First-principles data

the gas-phase dissociative electron attachment e⁻ + Ge(OH) → Ge + OH⁻ by r²SCAN-D4//ωB97X-D3(BJ) (remark: not checked against measurements; an atom's spin-orbit lowering may be too small) => thermochemical threshold E_th(0 K) 2.61 eV
gas-phase ion-pair formation e⁻ + InMePh → InPh⁺ + CH3⁻ + e⁻ by B2GP-PLYP-D3(BJ)//ωB97X-D3(BJ) (remark: not checked against measurements) => thermochemical threshold E_th(0 K) 8.30 eV
gas-phase dissociative electron attachment e⁻ + Hf(EtCp)(NMe2)3 → Hf(NMe2)3 + EtCp⁻ by B2GP-PLYP-D3(BJ)//ωB97X-D3(BJ) (remark: not checked against measurements) => thermochemical threshold E_th(0 K) 2.78 eV
gas-phase ion-pair formation e⁻ + V(OiPr)2 → V(OiPr)⁺ + OiPr⁻ + e⁻ by PBE0-D3(BJ)//ωB97X-D3(BJ) (remark: not checked against measurements) => thermochemical threshold E_th(0 K) 9.41 eV
gas-phase ion-pair dissociation e⁻ + SbF2Cl → SbFCl⁺ + F⁻ + e⁻ by CCSD(T)//ωB97X-D3(BJ) (remark: not checked against measurements) => thermochemical threshold E_th(0 K) 9.94 eV
e + SbOF2 → F + SbOF+ + 2e (dissociative ionization, gas phase) by CCSD(T)//ωB97X-D3(BJ) (remark: not checked against measurements) => thermochemical threshold E_th(0 K) 13.39 eV
gas-phase ion-pair formation e⁻ + SiF4(NMe3) → SiF3(NMe3)⁺ + F⁻ + e⁻ by ωB97M-V//ωB97X-D3(BJ) (remark: not checked against measurements) => thermochemical threshold E_th(0 K) 8.27 eV
the gas-phase dissociative ionization e⁻ + RuOBr3 → RuBr3 + O⁺ + 2 e⁻ by B2GP-PLYP-D3(BJ)//ωB97X-D3(BJ) (remark: not checked against measurements) => thermochemical threshold E_th(0 K) 18.39 eV
F-loss channel forming ZrF3⁻ in DEA to gaseous ZrF4 by r²SCAN-D4//ωB97X-D3(BJ) (remark: not checked against measurements) => thermochemical threshold E_th(0 K) 5.88 eV
Cl-loss channel forming CuH⁻ in DEA to gaseous CuHCl by r²SCAN-D4//ωB97X-D3(BJ) (remark: not checked against measurements) => thermochemical threshold E_th(0 K) 2.10 eV
the gas-phase ion-pair formation e⁻ + Pd(CO) → Pd⁻ + CO⁺ + e⁻ by ωB97M-V//ωB97X-D3(BJ) (remark: not checked against measurements) => thermochemical threshold E_th(0 K) 15.53 eV
the gas-phase dissociative electron attachment e⁻ + TiClBr → TiBr + Cl⁻ by r²SCAN-D4//ωB97X-D3(BJ) (remark: not checked against measurements) => thermochemical threshold E_th(0 K) 1.41 eV
gas-phase dissociative electron attachment e⁻ + Ti(NH2)2(NMe2)2 → Ti(NH2)(NMe2)2⁻ + NH2 by B2GP-PLYP-D3(BJ)//ωB97X-D3(BJ) (remark: not checked against measurements; a ground state's spin is unsure) => thermochemical threshold E_th(0 K) 3.99 eV
gas-phase ion-pair formation e⁻ + IrCp(CO)(CNMe) → IrCp(CO)⁺ + CNMe⁻ (as loosely held pieces) + e⁻, CNMe: methyl isocyanide by r²SCAN-D4//ωB97X-D3(BJ) (remark: not checked against measurements) => thermochemical threshold E_th(0 K) 10.26 eV
e + TeHCl → H + TeCl+ + 2e (dissociative ionization, gas phase) by PBE0-D3(BJ)//ωB97X-D3(BJ) (remark: not checked against measurements) => thermochemical threshold E_th(0 K) 11.33 eV
gas-phase dissociative electron attachment e⁻ + MeNHNH2 → NH2NHCH2 + H⁻, parent molecule: methylhydrazine by ωB97M-V//ωB97X-D3(BJ) (remark: not checked against measurements) => thermochemical threshold E_th(0 K) 3.13 eV